Task: estimate the r²SCAN+D3(BJ)-ATM result for ordered Mg0.4Cd0.4Hg0.2Te0.4Se0.6 in No. 1.
Answer: energy of mixing from Mg2Cd2HgTe5 and Mg2Cd2HgSe5 in the C2 structure 19.39 meV/atom